1. SiH4* + I* → SiH3* + HI* step on Si-terminated TaSi2(10-12) bearing an I precoverage of 6.5 atoms per nm², 1.53 nm² cell: rev-vdW-DF2 (remark: the barrier may be far too high, as the path may not begin at the reactant's lowest pose; the surface itself rearranges; the search may have missed a lower arrangement of the layer) breaking Si-H bond distance at the TS 1.77 Å, r(H···I) of the newly forming bond in the transition structure 2.09 Å, ν_imag of the transition state (magnitude, slab frozen) 798 cm⁻¹, q_ads(TS), net Bader charge -0.65 e, zero-point energy correction to the forward activation energy -0.06 eV